Calculated properties

N12 gives MnFe2Al3(101) (P4/mmm) (5.4 Å film) a work function of 3.99 eV.

r²SCAN predicts that Cu2Sb3(10-11) (R-3c) (11.2 Å film) has a work function of 4.46 eV.

vdW-DF3-opt2 predicts that PdAuIn4(101) (P4/mmm) (7.4 Å film) has a work function of 4.29 eV.

optB88-vdW gives Sr2As(100) (I4/mmm) (9.5 Å film) a work function of 2.38 eV.

PBEsol predicts that CaPdAlSi2(100) (I-4m2) (8.1 Å film) has a work function of 4.06 eV.

HSE06 predicts that CaScSe2(100) (P4/nmm) (4.0 Å film) has a work function of 2.54 eV.

r²SCAN gives Co6Pd(100) (I4/mmm) (6.3 Å film) a work function of 4.42 eV.

HSE06 predicts that the (0001) surface of Rh2Cu2Zn3 (R-3m) (12.0 Å film) has a work function of 4.58 eV.

LDA gives the (0001) surface of Au2Bi3 (P63/mmc) (20.0 Å film) a work function of 4.25 eV.

PBEsol predicts that BaAg4As2(001) (P4_2/mnm) (8.6 Å film) has a work function of 4.00 eV.

TM predicts that Mg4RhNi(100) (I422) (6.2 Å film) has a work function of 3.50 eV.

HSE06 predicts that Hf3O(11-20) (P6_322) (5.5 Å film) has a work function of 3.10 eV.

PBEsol gives a slab model of the (001) surface of Zr3Sn (about 10 Å thick, with Al for the outermost Sn) a work function of 4.02 eV.

PBEsol gives Mg3PdAu(110) (Cmcm) (9.0 Å film) a work function of 3.85 eV.

PBEsol gives the (100) surface of LaZnAl (Imm2) (9.2 Å film) a work function of 3.45 eV.

PBEsol+SOC predicts that a slab model of the (001) surface of Rh3Ni4 (about 12 Å thick ({100} on the underlying cubic axes)) has a work function of 5.27 eV.